DFT results

DFT-r2SCAN run on non-crystalline In–Ga–Zn oxide with [In]:[Ga]:[Zn] = 2:1:3, O atom (neighbours Zn at 1.99 Å (which has 4 O), Zn at 2.00 Å (4 O), In at 2.33 Å (6 O), In at 2.42 Å (6 O), In at 2.58 Å (6 O); 2.69 Å from the defect) at an O vacancy holding one H (charge -1; as H on metal; the missing O was bonded to 1 In and 3 Zn; nearest metals Zn at 2.0 Å, Zn at 2.2 Å, In at 2.2 Å, Zn at 2.4 Å and Zn at 3.2 Å) (remark: such values missed their lab check; a learned potential made the glass; it may ionize in a larger cell; metals trap two of the electrons, and in HSE06 such forms are almost never as stable as charge +1; the sign means little, as η is near 1) finished: ¹⁷O C_Q = 1.93 MHz, EFG asymmetry parameter η = 0.91
DFT-r2SCAN run on TiSi (Pnma), axes b < c < a finished: lattice parameter a = 6.507 Å, c-axis lattice parameter = 4.990 Å